At the SevenNet-l3i5 (machine-learned potential) level, the (001) surface of Ag2Cd (space group Immm) (4.5 Å film) shows a surface energy of 0.91 J/m^2. According to EAM (force field), the (110) B2 W₀.₅Mo₀.₅ surface (space group Pm3̄m, No. 221) (17.9-Å-thick slab) has a surface energy of 2.39 J/m^2.